Calculated properties

With ωB97X-D3(BJ), we obtain for the transition state of the gas-phase oxidative addition Mo(EtCp)2 + H2O → MoH(EtCp)2(OH) (singlet path) a bond-breaking O···H distance of 1.32 angstrom, an O-H Mayer bond order (breaking bond) of 0.36, an incipient Mo–O bond distance of 2.22 angstrom, a Mayer bond order of the forming Mo-O bond of 0.48, an incipient Mo–H bond distance of 1.75 angstrom and a Mayer bond order of the forming Mo-H bond of 0.51.

Calculations on the transition state of the gas-phase oxidative addition Ir(CH2CHCH2)(CO)3 + CH3OH → IrH(CH2CHCH2)(CH3O)(CO)3 (singlet path) with ωB97X-D3(BJ) yield a bond-breaking O···H distance of 1.37 angstrom, an O-H Mayer bond order (breaking bond) of 0.36, an incipient Ir–O bond distance of 2.15 angstrom, a Mayer bond order of the forming Ir-O bond of 0.41, an incipient Ir–H bond distance of 1.67 angstrom and a Mayer bond order of the forming Ir-H bond of 0.53.

Calculations on the gas-phase conversion of the N,N'-dimethylacetamidinate complex Rh(Me-amd)(CO)2 to RhH(Me-amd)(CH3O)(CO)2 by oxidative addition of CH3OH (Me-amd: N,N'-dimethylacetamidinate) with ωB97X-D3(BJ) (remark: a species has a lower, rearranged form) yield an O···H distance for the cleaved bond in the product of 2.59 angstrom, a Mayer bond order between the formerly bonded O and H atoms in the product of 0.00, a length of the newly formed Rh–O bond in the product of 2.00 angstrom, a MBO of the newly formed Rh–O bond in the product of 0.72, a length of the newly formed Rh–H bond in the product of 1.56 angstrom and a MBO of the newly formed Rh–H bond in the product of 0.87.